{"compound": "monoclinic Be2ZnCdSe4", "space_group": "Pm", "method": "MACE-MPA-0 (machine-learned potential)", "formation energy [eV/atom]": -0.69}